Simulation summary

r2SCAN+rVV10 gives a surface Ir atom (bonded to 9 Ir, and to Cl and Ti of the adsorbate; 0.1 Å above the adsorbate-free surface's top heavy atom; one of 2 alike) beside the adsorbed product of the step TiCl4 → TiCl3* + Cl* on adsorbate-free Ir (111) facet (adsorbate coverage of 0.98 per nm²) (remark: the product may have lower forms) a shortest bond length Ir-Ir of 2.70 Å, a longest bond length Ir-Ir of 2.82 Å, a bond length Ir-Cl (to the adsorbate) of 2.50 Å and a bond length Ir-Ti (to the adsorbate) of 2.94 Å.